DFT results

According to PBEsol+DMFT, IrRh3P4S4 (space group R3) has a maximum dynamically screened moment of a d shell in the paramagnetic state of 0.000 Bohr magnetons and a maximum short-time (τ = 0) d-shell moment of 1.172 Bohr magnetons. According to DFT-r2SCAN, Ge3Si4 (space group R-3m) (remark: without LO-TO splitting) has an ω_max(Γ) of 491 cm^-1. According to DFT-PBEsol, NbPd2Pt (space group P4/mmm) has a min. optical phonon freq. at Γ (imag. as negative) of 124.0 cm^-1. According to DFT-HSE06, ZrWS2Te2 (space group P3m1) has a DOS near EF (about ±0.2 eV) of 0.166 states/eV per atom. At the rev-vdW-DF2 level, SnPb3S8 (space group R-3) shows a reciprocal of the direction-averaged inverse hole effective mass of 0.209 m_e. According to DFT-r2SCAN, Pd5CdAs (space group P4/mmm) has an electrical resistivity at 300 K of 8.6 micro-ohm cm. At the DFT-PBEsol level, VFe2ZnN (space group P4/mmm) (remark: not the ground state) shows an average volume per atom of 10.5 Å3/atom. According to TM, ZrMo2B2 (space group I4/mmm) has an E_form of -0.46 eV/atom. According to DFT (LDA), ordered GaSe0.75S1.25 (space group P1) (remark: doubtful: it includes the strain energy of another functional's geometry) has a mixing energy relative to GaSe2 and GaS2 in the P1 structure of 2.116 meV/atom. At the DFT-r2SCAN level, Mg4LaY (space group F-43m) (-1.5% biaxial strain in the (110) plane) shows a DOS near EF (about ±0.2 eV) of 0.904 states/eV per atom, an E_strain of 3.152 meV/atom and a ⟨σ∥⟩ (tension positive) of -1.282 GPa. At the BLYP level, CrRh (space group Pmma) (at a pressure of 4 GPa) shows an average volume per atom of 13.2 Å3/atom. According to HSE06+BSE, orthorhombic MgSiN2 (space group Pna21) (+1.6% biaxial strain in the (001) plane, other dimensions held) has a refractive index at 589 nm including excitonic effects of 2.161.